DFT results

SrCuBiSe₃ in P-1, #2, neutral bismuth-on-strontium antisite defect, 36-atom cell by r²SCAN -> mean radial displacement of the defect's first coordination shell (positive outward) -0.072 angstrom, maximum host-atom displacement Δr_max 0.647 angstrom